Computed values

1. [Ce(H2O)8]^3+ + H2P2O7^2- = [Ce(H2P2O7)(H2O)7]^+ + H2O (aqueous), ligand, in any protonation state: pyrophosphate: PBE0-D3(BJ)/SMD//B3LYP-D4 with no outer waters (remark: the same calculation in ωB97M-V/SMD missed its lab check; the method's mean absolute error on like measurements is 10.0 log units) log10 of the stability constant at 25 °C 14.2
2. complex-formation step [Ga(H2PO4)2(H2O)4]⁺ + H2PO4⁻ → [Ga(H2PO4)3(H2O)3] + H2O in aqueous medium, ligand, in any protonation state: phosphate: r²SCAN-D4/SMD//B3LYP-D4 with no outer waters (remark: the same calculation in ωB97M-V/SMD missed its lab check; the method's mean absolute error on like measurements is 10.1 log units; a structure keeps a stray imaginary mode) log10 of the stability constant at 25 °C 9.8
3. aqueous complex formation ([Co(C2H8N2)2(H2O)2]^2+ + C2H8N2 = [Co(C2H8N2)3]^2+ + 2 H2O), ligand, in any protonation state: ethylenediamine: PBE0-D3(BJ)/SMD//B3LYP-D4 with no outer waters (remark: the same calculation in ωB97M-V/SMD missed its lab check; the method's mean absolute error on like measurements is 10.0 log units) log10 of the stability constant at 25 °C 9.3
4. formation of [Cu(C6H6NO6)(H2O)2]⁻ from [Cu(H2O)6]²⁺ and C6H6NO6³⁻ with release of 4 H2O in aqueous solution, ligand, in any protonation state: nitrilotriacetate: LC-ωPBE-D3(BJ)/SMD//B3LYP-D4 with no outer waters (remark: the same calculation in ωB97M-V/SMD missed its lab check; the method's mean absolute error on like measurements is 10.4 log units) log10 of the stability constant at 25 °C 38.3
5. reaction [Pb(C3H2O4)(H2O)3] + C3H2O4²⁻ ⇌ [Pb(C3H2O4)2(H2O)]²⁻ + 2 H2O in aqueous solution, ligand, in any protonation state: malonate: LC-ωPBE-D3(BJ)/SMD//B3LYP-D4 with no outer waters (remark: the same calculation in ωB97M-V/SMD missed its lab check; the method's mean absolute error on like measurements is 10.4 log units) log10 of the stability constant at 25 °C 8.2
6. [HfCl2(H2O)5]²⁺ + Cl⁻ = [HfCl3(H2O)4]⁺ + H2O in aqueous solution: r²SCAN-D4/SMD//B3LYP-D4 with no outer waters (remark: the same calculation in ωB97M-V/SMD missed its lab check; the method's mean absolute error on like measurements is 10.1 log units) log10 of the stability constant at 25 °C 10.3
7. the aqueous equilibrium [Fe(C2H4NO2)2(H2O)2]⁺ + C2H4NO2⁻ ⇌ [Fe(C2H4NO2)3] + 2 H2O, ligand, in any protonation state: glycinate: PBE0-D3(BJ)/SMD//B3LYP-D4 with 12 explicit outer waters (remark: the same calculation in ωB97M-V/SMD missed its lab check; the method's mean absolute error on like measurements is 3.3 log units) log10 of the stability constant at 25 °C 6.5
8. displacement of H2O from [Rh(H2O)6]³⁺ by C3H4N2 to form [Rh(C3H4N2)(H2O)5]³⁺ in aqueous solution, ligand, in any protonation state: pyrazole: r²SCAN-D4/SMD//B3LYP-D4 with no outer waters (remark: the same calculation in ωB97M-V/SMD missed its lab check; the method's mean absolute error on like measurements is 10.1 log units) log10 of the stability constant at 25 °C 9.9
9. aqueous complex formation ([Cd(C2H8N2)(H2O)4]^2+ + C2H8N2 = [Cd(C2H8N2)2(H2O)2]^2+ + 2 H2O), ligand, in any protonation state: ethylenediamine: r²SCAN-D4/SMD//B3LYP-D4 with 12 explicit outer waters (remark: the same calculation in ωB97M-V/SMD missed its lab check; the method's mean absolute error on like measurements is 2.9 log units; a structure keeps a stray imaginary mode) log10 of the stability constant at 25 °C 6.9
10. the aqueous equilibrium [Ge(H2O)4]²⁺ + C2H3O2⁻ ⇌ [Ge(C2H4O2)(OH)(H2O)]⁺ + 2 H2O, ligand, in any protonation state: acetate: ωB97M-V/C-PCM//B3LYP-D4 with no outer waters (remark: the same calculation in ωB97M-V/SMD missed its lab check) log10 of the stability constant at 25 °C 25.3
11. [Fe(H2O)6]²⁺ + Br⁻ = [FeBr(H2O)5]⁺ + H2O in aqueous solution: LC-ωPBE-D3(BJ)/SMD//B3LYP-D4 with no outer waters (remark: the same calculation in ωB97M-V/SMD missed its lab check; the method's mean absolute error on like measurements is 10.4 log units) log10 of the stability constant at 25 °C 6.8
12. complexation of [Ba(H2O)9]²⁺ by C2H4O7P2⁴⁻ in aqueous solution, forming [Ba(C2H4O7P2)(H2O)4]²⁻ and releasing 5 H2O, ligand, in any protonation state: 1-hydroxyethane-1,1-diphosphonate: ωB97M-V/SMD//B3LYP-D4 with 12 explicit outer waters (remark: this method missed its lab check; the method's mean absolute error on like measurements is 2.5 log units) log10 of the stability constant at 25 °C 4.6, standard Gibbs energy of reaction (Δ_rG°) at 25 °C -26.0 kJ mol⁻¹
13. displacement of H2O from [Cr(C3H4N2)(H2O)5]³⁺ by C3H4N2 to form [Cr(C3H4N2)2(H2O)4]³⁺ in aqueous solution, ligand, in any protonation state: pyrazole: r²SCAN-D4/SMD//B3LYP-D4 with 12 explicit outer waters (remark: the same calculation in ωB97M-V/SMD missed its lab check; the method's mean absolute error on like measurements is 2.9 log units) log10 of the stability constant at 25 °C 3.6
14. formation of [Fe(C2H3N3)2(H2O)4]²⁺ from [Fe(C2H3N3)(H2O)5]²⁺ and C2H3N3 in aqueous solution with release of H2O, ligand, in any protonation state: 1,2,4-triazole: PBE0-D3(BJ)/SMD//B3LYP-D4 with no outer waters (remark: the same calculation in ωB97M-V/SMD missed its lab check; the method's mean absolute error on like measurements is 10.0 log units) log10 of the stability constant at 25 °C -1.8
15. the aqueous equilibrium [Cu(H2O)6]²⁺ + C6H5O3⁻ ⇌ [Cu(C6H5O3)(H2O)4]⁺ + 2 H2O, ligand, in any protonation state: maltolate: r²SCAN-D4/SMD//B3LYP-D4 with no outer waters (remark: the same calculation in ωB97M-V/SMD missed its lab check; the method's mean absolute error on like measurements is 10.1 log units) log10 of the stability constant at 25 °C 20.6
16. aqueous equilibrium [Cd(C6H4O2)(H2O)3] + C6H4O2²⁻ ⇌ [Cd(C6H4O2)2(H2O)2]²⁻ + H2O, ligand, in any protonation state: catecholate: r²SCAN-D4/SMD//B3LYP-D4 with no outer waters (remark: the same calculation in ωB97M-V/SMD missed its lab check; the method's mean absolute error on like measurements is 10.1 log units) log10 of the stability constant at 25 °C 15.1
17. aqueous-phase complex formation equilibrium [Ce(H2O)8]³⁺ + C5H8NO2⁻ ⇄ [Ce(C5H8NO2)(H2O)7]²⁺ + H2O, ligand, in any protonation state: L-prolinate: PBE0-D3(BJ)/SMD//B3LYP-D4 with no outer waters (remark: the same calculation in ωB97M-V/SMD missed its lab check; the method's mean absolute error on like measurements is 10.0 log units) log10 of the stability constant at 25 °C 8.0
18. the aqueous equilibrium [Ce(H2O)9]⁴⁺ + Br⁻ ⇌ [CeBr(H2O)8]³⁺ + H2O: LC-ωPBE-D3(BJ)/SMD//B3LYP-D4 with no outer waters (remark: the same calculation in ωB97M-V/SMD missed its lab check; the method's mean absolute error on like measurements is 10.4 log units) log10 of the stability constant at 25 °C 7.4
19. aqueous equilibrium [Ce(H2O)9]⁴⁺ + C5H7O2⁻ ⇌ [Ce(C5H7O2)(H2O)6]³⁺ + 3 H2O, ligand, in any protonation state: acetylacetonate: PBE0-D3(BJ)/SMD//B3LYP-D4 with no outer waters (remark: the same calculation in ωB97M-V/SMD missed its lab check; the method's mean absolute error on like measurements is 10.0 log units) log10 of the stability constant at 25 °C 30.0
20. the aqueous equilibrium [VO(H2O)5]²⁺ + NH2OH ⇌ [VO(NH2OH)(H2O)4]²⁺ + H2O, ligand, in any protonation state: hydroxylamine: PBE0-D3(BJ)/SMD//B3LYP-D4 with 12 explicit outer waters (remark: the same calculation in ωB97M-V/SMD missed its lab check; the method's mean absolute error on like measurements is 3.3 log units; a structure keeps a stray imaginary mode) log10 of the stability constant at 25 °C 4.2
21. [Mn(H2O)6]^3+ + HPO4^2- = [Mn(H2PO4)(OH)(H2O)4]^+ + H2O (aqueous), ligand, in any protonation state: phosphate: r²SCAN-D4/SMD//B3LYP-D4 with 12 explicit outer waters (remark: the same calculation in ωB97M-V/SMD missed its lab check; the method's mean absolute error on like measurements is 2.9 log units) log10 of the stability constant at 25 °C 9.4
22. [In(H2O)6]³⁺(aq) + C5H8NO2⁻(aq) ⇌ [In(C5H8NO2)(H2O)4]²⁺(aq) + 2 H2O, ligand, in any protonation state: L-prolinate: ωB97M-V/C-PCM//B3LYP-D4 with no outer waters (remark: the same calculation in ωB97M-V/SMD missed its lab check) log10 of the stability constant at 25 °C 27.5
23. formation of [Mn(C2H3N3)2(H2O)4]²⁺ from [Mn(C2H3N3)(H2O)5]²⁺ and C2H3N3 in aqueous solution with release of H2O, ligand, in any protonation state: 1,2,4-triazole: LC-ωPBE-D3(BJ)/SMD//B3LYP-D4 with no outer waters (remark: the same calculation in ωB97M-V/SMD missed its lab check; the method's mean absolute error on like measurements is 10.4 log units) log10 of the stability constant at 25 °C 0.7
24. the aqueous equilibrium [Ni(C3H4N2)2(H2O)4]²⁺ + C3H4N2 ⇌ [Ni(C3H4N2)3(H2O)3]²⁺ + H2O, ligand, in any protonation state: imidazole: ωB97M-V/C-PCM//B3LYP-D4 with no outer waters (remark: the same calculation in ωB97M-V/SMD missed its lab check) log10 of the stability constant at 25 °C 4.7